Calculated properties

At the r²SCAN level, Zr4SnN2S in P-6m2 shows a nearest-neighbour bond length d(Zr–N) of 2.28 angstrom, a nearest-neighbour bond length d(Zr–S) of 2.66 angstrom and a nearest-neighbour bond length d(Zr–Sn) of 3.07 angstrom.
At the r2SCAN+rVV10 shifted to the HSE06 gap level, K2Ac2PaTe6 in C2/m shows a calculated absorption onset relative to the band gap of 0.06 eV, a direct absorption edge (α = 10 μm⁻¹) of 3.81 eV, a direct optical absorption coefficient α at λ = 589 nm of 0.00 per μm and a photovoltaic efficiency limit of a 0.5 μm film from direct optical transitions of 7.6 %.